Computed values

* free-standing HfO₂ slab (parent phase: monoclinic P21/c, orientation: (-111), cation layers: 6), with 2 H2O taken up on each face, doped with 2 Y for Hf and 1 O vacancy per 44 Å² cell, dopants in the outermost cation layer: r2SCAN on r2SCAN+rVV10 geometries (remark: not checked against measurements; includes a lasting rearrangement of the host) solution energy E_sol with respect to C-type Y₂O₃ and monoclinic HfO₂ -0.146 eV per Y